DFT results

HSE06 ΔSCF on r2SCAN+rVV10 geometries run on dehydrated amorphous SiO2 with strained, exposed Si sites and 1.4 free OH/nm², C atom (bonded to 3 H and N; one of 4 alike) of intact adsorbed SiMe2(NMe2)2, surface concentration Γ = 0.69 nm⁻² (remark: its lab check passed, but had no case like this; one small patch, and a learned potential made the glass; the surface is metastable, as it has a lower form) finished: core-level C 1s binding energy (from the vacuum level of the adsorbate-free surface, calibrated to one measured line) = 291.90 eV